| crystal | symmetry | method | strongest infrared line wavenumber [1/cm] | intensity of the strongest IR band [km/mol] | total IR intensity [km/mol] | highest infrared-active longitudinal optical mode frequency [1/cm] |
|---|---|---|---|---|---|---|
| pyrope (Mg3Al2Si3O12) | - | r2SCAN | 877 | 3412 | 14761 | 1057 |
| Ag(NO3)2 | P21/c | r2SCAN+rVV10 and HSE06 | 1209 | 4188 | 7822 | 1529 |
| K2C4O2S2·2H2O | P2_1/c, No. 14 | r2SCAN+rVV10 and r2SCAN | 1589 | 2358 | 10134 | 3665 |
| Pb3Ga3Ge2SbO14 | P321, No. 150 | r2SCAN | 484 | 1922 | 15638 | 823 |
| Nb2Co2AlSb | I-42d, No. 122 | r2SCAN | 259 | 1806 | 4983 | 350 |
| Dy3NS3 | Pnma, No. 62 | r2SCAN | 190 | 921 | 5537 | 630 |
| K7TaAs4 | Pmn21 | r2SCAN+rVV10 and r2SCAN | 213 | 300 | 1791 | 253 |
| AgZrF5 | Immm | r2SCAN | 533 | 807 | 2494 | 655 |